Q: What does transition-state theory on r2SCAN+rVV10 give for bis(cyclopentadienyl)dimethylhafnium adsorbed on a full inhibitor layer of butylphosphonic acid (bound by BuPO3H2 + OH* → PC4H10O3* + H2O; 3.4 per nm²), less one molecule per cell, on amorphous SiO2 surface with an OH density of 4.1 nm⁻² (in-plane cell area 1.45 nm²) (remark: not checked against measurements; one patch of a glass that a learned potential made; the slab has a lower form; with estimated vibrations)?
A: The activation energy of non-dissociative desorption at 250 °C (Arrhenius) is 0.68 eV, the log10(A_des / s⁻¹) for molecular desorption at 250 °C is 17.8, the base-10 logarithm of the rate constant for desorption of the intact molecule in s⁻¹ at 150 °C is 9.6, the base-10 logarithm of the rate constant for desorption of the intact molecule in s⁻¹ at 250 °C is 11.2 and the base-10 logarithm of the rate constant for desorption of the intact molecule in s⁻¹ at 350 °C is 12.3.